Calculations on the reaction O-H* + Ge(OEt)4 → O-Ge(OEt)3* + EtOH (first ligand exchange) on (101) face of α-cristobalite (SiO2) bearing 4.9 single silanols (≡Si–OH) per square nanometre (in-plane supercell area of 1.63 nm²) with HSE06-D3(BJ)//r²SCAN+rVV10 with a ωB97M-V cluster correction (remark: not checked against measurements) yield an adsorption energy before reaction (negative if bound) of -1.38 eV and a reaction energy (from the separated reactants to the separated products) of -0.97 eV.
Calculations on a gain peak (mostly the antisymmetric C-H stretch of CH3 bonded to Si; the lower in wavenumber of 2 such) in the infrared difference spectrum (after less before, reacting groups only, field normal to the surface, 20 cm-1 line width) of the step SiMe3(NMe2) → SiMe3* + NMe2* on clean Cu(110) (in-plane cell area of 1.1 nm²) with r²SCAN+rVV10 (remark: not checked against measurements; the product may have lower forms) yield an infrared intensity gained (per cell, as that of one line of the same height) of 16 km/mol.